Calculated properties

Task: estimate the r2SCAN+rVV10 result for Cd3InSbTe3 (R3m).
Answer: crystal density 5.71 g cm⁻³, E_compound − E_competing phases 44 meV atom⁻¹ and energy of cohesion 2.51 eV/atom

Task: estimate the r2SCAN+rVV10 result for Si3Te4 (R-3m).
Answer: crystal density 5.55 g cm⁻³, E_compound − E_competing phases 187 meV atom⁻¹, energy of cohesion 3.40 eV/atom and electronic DOS g(EF) 0.42 per eV per atom

Task: estimate the r2SCAN result for UCo3B2 (P6/mmm, no. 191).
Answer: crystal density 11.35 g cm⁻³, E_compound − E_competing phases -47 meV atom⁻¹, energy of cohesion 5.69 eV/atom and electronic DOS g(EF) 0.40 per eV per atom

Q: What does r2SCAN give for ThN2 (C2/m, no. 12)?
A: The crystal density is 9.13 g cm⁻³ and the energy of cohesion is 6.58 eV/atom.

Q: What does r2SCAN+U give for IrVO4 (Cmcm, no. 63)?
A: The crystal density is 6.88 g cm⁻³.

Q: What does r2SCAN give for Ga8SbAs7 (P-42m, no. 111)?
A: The crystal density is 5.32 g cm⁻³ and the energy of cohesion is 3.25 eV/atom.

Q: What does r2SCAN give for MoB6O12 (R-3, no. 148)?
A: The crystal density is 2.92 g cm⁻³, the E_compound − E_competing phases is 71 meV atom⁻¹ and the energy of cohesion is 6.42 eV/atom.

Task: estimate the r2SCAN result for Sc4Zr2Nb4SnC8 (P2/m, no. 10).
Answer: crystal density 5.75 g cm⁻³, E_compound − E_competing phases 72 meV atom⁻¹, energy of cohesion 6.92 eV/atom and electronic DOS g(EF) 0.48 per eV per atom

Task: estimate the r2SCAN result for Ta2VCdP2S2 (R-3m).
Answer: crystal density 7.54 g cm⁻³, E_compound − E_competing phases 108 meV atom⁻¹, energy of cohesion 5.23 eV/atom and electronic DOS g(EF) 0.33 per eV per atom

Task: estimate the r2SCAN result for MnSn (P6/mmm, no. 191).
Answer: crystal density 7.18 g cm⁻³, E_compound − E_competing phases 10 meV atom⁻¹, energy of cohesion 3.29 eV/atom and electronic DOS g(EF) 0.41 per eV per atom

Task: estimate the r2SCAN+rVV10 result for LiPd2ScTe2 (I-42d).
Answer: crystal density 6.90 g cm⁻³, E_compound − E_competing phases 14 meV atom⁻¹ and energy of cohesion 4.28 eV/atom

Q: What does optB86b-vdW give for TaSe3 (P21/m)?
A: The crystal density is 7.96 g cm⁻³, the E_compound − E_competing phases is -47 meV atom⁻¹ and the electronic DOS g(EF) is 0.17 per eV per atom.

Q: What does r2SCAN give for TiPd2 (I4/mmm, no. 139)?
A: The crystal density is 9.48 g cm⁻³, the E_compound − E_competing phases is -6 meV atom⁻¹, the energy of cohesion is 4.94 eV/atom and the electronic DOS g(EF) is 0.65 per eV per atom.

Q: What does r2SCAN give for La2Pd (Fd-3m, no. 227)?
A: The crystal density is 7.20 g cm⁻³, the E_compound − E_competing phases is 81 meV atom⁻¹, the energy of cohesion is 4.49 eV/atom and the electronic DOS g(EF) is 0.84 per eV per atom.

Task: estimate the r2SCAN result for chalcopyrite LiGaTe2.
Answer: crystal density 4.58 g cm⁻³, E_compound − E_competing phases -30 meV atom⁻¹ and energy of cohesion 2.98 eV/atom

Q: What does r2SCAN+rVV10 give for Hf2NI2 (P-3c1, no. 165)?
A: The crystal density is 9.30 g cm⁻³, the E_compound − E_competing phases is 254 meV atom⁻¹, the energy of cohesion is 5.32 eV/atom and the electronic DOS g(EF) is 0.29 per eV per atom.

Task: estimate the r2SCAN+rVV10 result for Cu2HgZn5Al2Te10 (C2, no. 5).
Answer: crystal density 5.81 g cm⁻³, E_compound − E_competing phases 3 meV atom⁻¹ and energy of cohesion 2.92 eV/atom

Q: What does r2SCAN+rVV10 give for Li3TlGa2O6 (Pmc21)?
A: The crystal density is 5.60 g cm⁻³, the E_compound − E_competing phases is 42 meV atom⁻¹ and the energy of cohesion is 4.43 eV/atom.

Q: What does r2SCAN give for TcSi22O44(PO4) (C2, no. 5)?
A: The crystal density is 2.77 g cm⁻³, the E_compound − E_competing phases is 61 meV atom⁻¹ and the energy of cohesion is 6.33 eV/atom.

Task: estimate the PBEsol result for ScZr5GeN2Te (Pmmn, no. 59).
Answer: crystal density 7.12 g cm⁻³, E_compound − E_competing phases 30 meV atom⁻¹ and electronic DOS g(EF) 0.39 per eV per atom

Q: What does r2SCAN give for Ga3SeS2 (Cm) (no spin)?
A: The crystal density is 4.12 g cm⁻³ and the energy of cohesion is 3.56 eV/atom.

Q: What does r2SCAN give for LaIn2 (Imma, no. 74)?
A: The crystal density is 7.17 g cm⁻³, the E_compound − E_competing phases is -14 meV atom⁻¹, the energy of cohesion is 3.58 eV/atom and the electronic DOS g(EF) is 0.43 per eV per atom.

Q: What does r2SCAN give for LiV3O4 (Pm-3m, no. 221)?
A: The crystal density is 5.09 g cm⁻³, the E_compound − E_competing phases is 41 meV atom⁻¹, the energy of cohesion is 5.76 eV/atom and the electronic DOS g(EF) is 0.53 per eV per atom.

Q: What does r2SCAN give for Y2O2Se (P-3m1, no. 164)?
A: The crystal density is 5.54 g cm⁻³, the E_compound − E_competing phases is -87 meV atom⁻¹ and the energy of cohesion is 6.71 eV/atom.